Computed values

CaScSe2 (10-10) (R-3m), slab thickness = 3.4 Å | GGA-PBEsol | work function: 4.03 eV
Hf2V3Fe (10-10) (P6_3/mmc), slab thickness = 4.4 Å | r²SCAN | work function: 3.59 eV
Fe6Co5Ni, (10-10) slab, around 10 Å thick, {211} surface in the parent cubic setting | r²SCAN | work function: 4.16 eV
YCo2Ge2 (100) (P4/nmm), slab thickness = 4.0 Å | r²SCAN | work function: 4.14 eV